Crystal, Space group, Case, Theory, Remark, Electron effective mass m* [m_e]
monoclinic Zn3S2Se, Cm, "ε_[100] = -1.6%, uniaxial", DFT (PBEsol), -, 0.15
trigonal ScAlBN3, P3m1, -, DFT-LDA, doubtful, 2.26
cubic Sr3CdF8, Pm-3m, -, DFT (PBE), -, 0.59
monoclinic Cd4Se3Te, Cm, shear strain of +2.25% between the [010] and [100] directions, r2SCAN meta-GGA, -, 0.09
monoclinic InGa3O6, Cm, at 12 GPa, DFT (PBEsol), -, 0.22
orthorhombic Si3GeO8, Pmmm, "ε_[100] = +1.5%, uniaxial", DFT-LDA, -, 0.49
In3Ga2AlP6, Cm, "+2.25% biaxial strain in the (001) plane, other dimensions held", DFT-LDA, -, 0.08
HfSSe, -, isolated sheet, DFT (PBE), -, 0.38
monoclinic La4Y2O9, C2/m, "biaxial ε∥ = -0.75%, (100) plane", RPBE, -, 1.45
tetragonal Zn7S5Se2, I-4m2, shear strain of +1.12% between the [001] and [100] directions, DFT (PBEsol), -, 0.14
GaAl2As3, Cc, -, r2SCAN meta-GGA, doubtful, 0.33
monoclinic Hf3ZrO8, C2/c, -, DFT-LDA, -, 0.83
monoclinic AgHgPS3, Cc, -, DFT (PBEsol), -, 0.46
MgZnO2, P-4m2, "-2.4% biaxial strain in the (110) plane, other dimensions held", WC, -, 0.26
orthorhombic Ba2YInSe5, Cmc2_1, "biaxial ε∥ = +1.5%, (001) plane", DFT (PBEsol), -, 0.20
monoclinic Sc2BiFeO6, Cm, -, DFT (PBEsol), doubtful, 4.81